Mg3BN3 (space group P4/mmm), at 10 GPa
functional: r²SCAN
compression modulus: 165 GPa

Nb4CN2 (space group I-4m2)
functional: GGA-PBEsol
compression modulus: 290 GPa

Ti₂Ru₃IrAl₂ (space group I4̄m2)
functional: GGA-PBEsol
compression modulus: 237 GPa

Sr₂BN₂H (space group R3̄m)
functional: PET-MAD-S 1.6 (machine-learned potential)
compression modulus: 38 GPa

GaN
functional: r²SCAN
compression modulus: 194 GPa
observed: bulk modulus 207 GPa (wurtzite, single crystal, X-ray diffraction)

SrNiZnGe₂ (space group I4mm)
functional: GGA-PBEsol
compression modulus: 77 GPa

Sc₃AlN (space group Cmmm)
functional: GGA-PBEsol
compression modulus: 106 GPa

Ti5NbRh2 (space group P-4m2)
functional: GGA-PBEsol
compression modulus: 171 GPa

TlCdRhCl₆ (space group P312)
functional: PET-OMAD-S (machine-learned potential)
compression modulus: 22 GPa

KLiO (space group P4/nmm)
functional: GGA-PBEsol
compression modulus: 36 GPa

ordered Ta₀.₅Nb₀.₅As₀.₅P₀.₅ (space group Pc)
functional: SevenNet-l3i5 (machine-learned potential)
compression modulus: 184 GPa

K₂CdSiS₄ (space group I4̄2m)
functional: PET-OMAD-S (machine-learned potential)
compression modulus: 27 GPa